Simulation summary

[r2SCAN molecular dynamics] surface-chlorinated monoclinic HfO₂(-111), Cl coverage 2.3 terminal + 6.9 bridging per nm², recoil ejection of HfCl from the surface, kick along the outward surface normal applied to HfCl as a unit, 5 Hf-O and 1 Hf-Cl surface bonds, Hf 2.30 Å beneath the topmost atom, 1.31 nm² supercell, T = 0 K (remark: not checked against measurements; may be off, as the trajectory didn't conserve energy well; it probably has to squeeze past another atom; the threshold for a recoil of one of its atoms alone could be quite different): threshold recoil energy (at which the Hf leaves as HfClO2) = 22.2 eV